Simulation summary

| compound | symmetry | system | method | remark | result |
|---|---|---|---|---|---|
| La₃Au₃SbP₂H₃ | R3 | - | vdW-DF2 | - | ΔEf -0.73 eV atom⁻¹ |
| Pb2CGe | P3m1 | - | HSE06 hybrid DFT | - | DOS near EF (about ±0.4 eV) 0.190 states/eV per atom |
| BaB₂HfO₆ | R3̄ | uniaxial [112̄0] strain of +1% | DFT (PBEsol) | - | strain energy 0.685 meV per atom; uniaxial stress σ (positive in tension) 1.725 GPa |
| KAsF₄ | C2 | +1.5% (001) biaxial strain, out-of-plane dimension fixed | r2SCAN+D3(BJ)-ATM | - | strain energy 1.177 meV per atom; mean in-plane stress σ∥ (positive = tensile) 0.717 GPa |
| Zr2FeHg | P4/mmm | - | PBEsol+DMFT | - | theoretical band gap 0.00 eV |
| ZrCu₂Zn | Fm3̄m | - | DFT (PBEsol) | - | DOS near EF (about ±0.2 eV) 0.337 states/eV per atom; mean Fermi speed 5.584 10⁵ m/s; orientationally averaged unscreened plasma frequency 4.325 eV; bulk resistivity × MFP, directional mean 15.26 10⁻¹⁶ Ω m² |
| SrZrGe₂O₇ | C2 | - | DFT (PBEsol) | - | cell volume per atom 13.9 Å^3/atom |
| Be₄TeS₃ | Pm | - | rVV10 | - | ΔEf -0.80 eV atom⁻¹ |
| C₂H₃AgClN | P2₁/m | pressurized to 3 GPa | r2SCAN+D3(BJ) | - | lowest ω_opt(Γ) (< 0 if imaginary) 33.42 cm-1 |
| ScTiV2P2 | I4mm | - | PET-OMAD-S (machine-learned potential) | - | lowest ω_opt(Γ) (< 0 if imaginary) 193.5 cm-1 |
| Zn2Hg4Se5Te | P3m1 | - | DFT (PBEsol) | - | Voigt–Reuss–Hill shear modulus 15.90 GPa; E_VRH 43.23 GPa; elastic stiffness c11 69.29 GPa; elastic stiffness c12 41.43 GPa; elastic stiffness c13 37.14 GPa; elastic stiffness c33 93.64 GPa |
| Mg₄IrCu | I422 | pressurized to 5 GPa | PET-OMAD-S (machine-learned potential) | without LO-TO splitting | maximum zone-center phonon frequency (no LO-TO splitting) 326 cm-1 |
| SrAlSiP₃ | P2₁ | - | r2SCAN meta-GGA | - | mean electronic dielectric constant ε∞ 7.983; mean long-wavelength refractive index 2.825 |
| AgCuIn2Te4 | I-42m | +2% biaxial strain in the (001) plane | PET-OMat-S (machine-learned potential) | - | lowest ω_opt(Γ) (< 0 if imaginary) 37.54 cm-1 |
| Ni2Cu | P-3m1 | - | r2SCAN meta-GGA | - | length of lattice vector a 2.475 Å; c 6.102 Å; calculated density 9.279 g/cc; mean NN distance 2.455 Å; mean interatomic distance between copper and its 12 nearest neighbouring atoms 2.491 Å |
| TaNi | P4/mmm | keeping the TaPd lattice | r2SCAN+SOC | - | net magnetic moment μ 0.12 μB per atom |
| NbMo₄Pt₂Cu | P4̄m2 | - | r2SCAN meta-GGA | - | DOS near EF (about ±0.2 eV) 0.721 states/eV per atom |
| Ag₆AsPS₈ | Pm | - | DD-PBE0 | - | theoretical direct gap Eg,dir 1.778 eV |
| TiAu₂Sn | P4/mmm | - | DFT (PBEsol) | - | ΔEf -0.31 eV atom⁻¹ |
| CsIrTe₂ | R3̄m | uniaxial [0001] strain of +1.5% | DFT (PBEsol) | doubtful | mean electronic dielectric constant ε∞ 13.29; mean long-wavelength refractive index 3.645 |
| BeCu₂SnSeS₃ | P1 | - | HSE06 hybrid DFT | - | cell volume per atom 19.3 Å^3/atom |
| AcAgOTe | P4/nmm | - | MS2 | - | theoretical band gap 1.57 eV |
| ZrRuFeSn | F4̄3m | uniaxial [110] strain of +0.8% | MACE-MPA-0 (machine-learned potential) | - | strain energy 0.734 meV per atom; uniaxial stress σ (positive in tension) 1.817 GPa |
| HfNbCu | P4/nmm | - | HSE06 hybrid DFT | - | DOS near EF (about ±0.2 eV) 0.666 states/eV per atom |
| MgHgS₂ | Pmc2₁ | - | DFT-LDA | - | theoretical direct gap Eg,dir 1.034 eV |
| BaMgAu₂In₂ | P3̄m1 | - | HSEsol | - | bulk modulus 59 GPa |
| RuNiZn2 | P4/mmm | - | PBEsol+SOC | - | theoretical band gap 0.00 eV |
| Mg₄PtCu | I422 | - | PET-MAD-S 1.6 (machine-learned potential) | - | Voigt–Reuss–Hill shear modulus 29.08 GPa; E_VRH 75.73 GPa; elastic stiffness c11 91.30 GPa; elastic stiffness c12 67.58 GPa; elastic stiffness c13 35.33 GPa; elastic stiffness c33 115.7 GPa |
| PbCrF₆ | R3̄m | - | DFT (PBEsol) | - | ΔEf -2.43 eV atom⁻¹ |
| MnCaSe2 | R-3m | - | HSE06 hybrid DFT | not the ground state | ΔEf -1.59 eV atom⁻¹ |
| LaRhBN | P4/nmm | - | DFT (PBEsol) | - | ΔEf -1.18 eV atom⁻¹ |
| Hf₆C | P3̄1m | - | DFT (PBEsol) | - | DOS near EF (about ±0.4 eV) 0.821 states/eV per atom; Voigt–Reuss–Hill shear modulus 71.06 GPa; E_VRH 179.3 GPa; elastic stiffness c11 221.2 GPa; elastic stiffness c12 68.14 GPa; elastic stiffness c13 82.12 GPa |